Compound	Space group	Case	Functional	Superconducting temperature by isotropic Eliashberg theory [K]	experiment
hexagonal Y2Re3Ru	P63/mmc, #194	-	isotropic Eliashberg theory in PBEsol	7.7	-
trigonal Rh2Ag	P-3m1, #164	-	isotropic Eliashberg theory in r²SCAN	0.0	-
tetragonal Cu3GeSe4	I-42m, #121	-	isotropic Eliashberg theory in r²SCAN	0.0	-
orthorhombic Ba2Ir5B4	Fmmm, #69	-	isotropic Eliashberg theory in PBEsol	2.7	-
cubic HoPt3	Pm-3m, #221	-	isotropic Eliashberg theory in r²SCAN	0.0	-
hexagonal TiCu5	P-62m, #189	spin-orbit: if heavy	isotropic Eliashberg theory in r²SCAN	0.3	-
rhombohedral TiVC2	R-3m, #166	-	isotropic Eliashberg theory in PBEsol	2.5	-
monoclinic Li3ZnAl2	P21/m, #11	-	isotropic Eliashberg theory in r²SCAN	0.0	-
Cu5Si	P-62m	-	isotropic Eliashberg theory in r²SCAN	0.0	-
NiAs-type CuSn	-	-	isotropic Eliashberg theory in r²SCAN	0.0	CuSn (amorphous, metallic glass): superconducting temperature = 3 K
tetragonal DyAgIn2	I4/mmm, #139	-	isotropic Eliashberg theory in r²SCAN	0.0	-
rhombohedral Ag3Al5	R3m, #160	spin-orbit: if heavy	isotropic Eliashberg theory in r²SCAN	0.0	-
rhombohedral Nb2VC2	R-3m, #166	-	isotropic Eliashberg theory in r²SCAN	0.5	-
cubic ZrTi3N4	Pm-3m, #221	-	isotropic Eliashberg theory in PBEsol	11.1	-
orthorhombic Zr3Rh3In	Cmcm, #63	-	isotropic Eliashberg theory in r²SCAN	0.5	-
hexagonal CaYIn	P63/mmc, #194	-	isotropic Eliashberg theory in PBEsol	0.0	-
tetragonal DyAuIn2	I4/mmm, #139	-	isotropic Eliashberg theory in r²SCAN	0.1	-
monoclinic Sc5ZrN4	C2/m, #12	-	isotropic Eliashberg theory in r²SCAN	0.0	-
orthorhombic DyIrGe	Pnma, #62	-	isotropic Eliashberg theory in r²SCAN	0.1	-
orthorhombic BaPdGe2	Cmcm, #63	-	isotropic Eliashberg theory in r²SCAN	3.9	-
orthorhombic Sr4GaSi3	Pmm2, #25	-	isotropic Eliashberg theory in r²SCAN	0.0	-
HoNiGe3	Cmmm	-	isotropic Eliashberg theory in r²SCAN	0.6	-
rhombohedral Ho3Pt4	R-3, #148	-	isotropic Eliashberg theory in r²SCAN	0.0	-
tetragonal Y5AsS4	I4/m, #87	-	isotropic Eliashberg theory in PBEsol	0.9	-
rhombohedral Sc2SeS	R-3m, #166	-	isotropic Eliashberg theory in r²SCAN	1.2	-
tetragonal Hf3Si2	P4/mbm, #127	-	isotropic Eliashberg theory in PBEsol	0.2	-
Zr5NbC6	C2/m	-	isotropic Eliashberg theory in r²SCAN	0.4	-
D022 NbGa3	-	-	isotropic Eliashberg theory in r²SCAN	0.0	-
hexagonal Sc3Ni2In3	P-62m, #189	-	isotropic Eliashberg theory in r²SCAN	0.3	-
Y2Ir3Si	R-3m	-	isotropic Eliashberg theory in r²SCAN	2.5	-
trigonal Ca2ZrN2	P-3m1, #164	-	isotropic Eliashberg theory in PBEsol	0.0	-
orthorhombic Hf3CSb	Cmcm, #63	-	isotropic Eliashberg theory in r²SCAN	0.2	-